r²SCAN run on Sr2PtSi3 [Fmmm, #69] finished: 5d-projected electron count per Pt site in the occupied bands = 9.2, occupied Pt 5d band center relative to the Fermi level = -3.44 eV, 3p-projected electron count per Si site in the occupied bands = 3.3, occupied Si 3p band center relative to the Fermi level = -2.84 eV